{"compound": "La3NiAl5", "space_group": "P31m", "system": "Ge substituting for Al (9-fold site), 1 in 15", "method": "r2SCAN+rVV10+SOC", "remark": "doubtful: it includes the strain energy of another functional's geometry", "substitution energy [eV]": -1.14}
{"compound": "Ti3Au4Al", "space_group": "I4/mmm, tetragonal", "system": "(100) surface plane, d_slab = 6.6 Å", "method": "HISS", "theoretical band gap [eV]": 0.00}